DFT results

Crystal; Symmetry; Case; Method; Remark; Result
ZrTiTe4; P2/m; -2.4% biaxial strain in the (100) plane; r2SCAN+D3(BJ); -; "energy relative to the unstrained cell 10.66 meV/atom; mean in-plane stress, positive in tension -2.307 GPa"
hcp Mg; -; (0001) plane strained biaxially by +1%; PET-OMat-S (machine-learned potential); -; lowest optical phonon at the zone centre (negative if imaginary) 132.0 cm⁻¹
Cu2AuInTiSe4; P-42m, no. 111; -; vdW-DF-cx; doubtful; hole mass (harmonic mean over directions) 0.741 m_e
C2N2S2Se; Pnma, no. 62; -; optB88-vdW; -; calculated band gap 2.1 eV
V3S5Se; P3m1, no. 156; -; r2SCAN+D3(BJ); -; formation energy -1.1 eV/atom
YScGaN3; Imm2; -; DFT-r2SCAN; -; "lattice constant a 3.209 Å; lattice constant b 4.694 Å; lattice constant c 9.554 Å; density 5.668 g/cm³; mean distance to the nearest neighbour 2.202 Å; shortest distance from Ga to its first shell of neighbours 2.129 Å"
NbCoGe; Pnma; -; DFT-r2SCAN; -; "density 8.928 g/cm³; mean distance to the nearest neighbour 2.440 Å; lattice constant a 6.312 Å; lattice constant b 3.727 Å; lattice constant c 7.099 Å; mean distance from the Nb site to its 13 nearest neighbours 2.850 Å"
Hf2Ti2Al3; P6/mmm, no. 191; +1.5% [1-100] uniaxial strain; SCAN+rVV10; -; "density of states within about 0.2 eV of the Fermi level 0.470 states/eV per atom; energy relative to the unstrained cell 2.585 meV/atom; uniaxial stress, positive in tension 3.115 GPa"